DFT results

When Ga<sub>2</sub>In<sub>3</sub>PSb<sub>4</sub>(11-20) in #160 (6.6 Å thick) is calculated with r2SCAN, the ionization potential (IP) is 5.0 eV.